First-principles data

compound & symmetry & theory & resistivity × MFP, worst axis [×10⁻¹⁶ Ω m²] & spin polarisation of the current [%] \\
\hline
tetragonal AlInNi$_6$ & P4/mmm & r2SCAN meta-GGA & 13.6 & 11 \\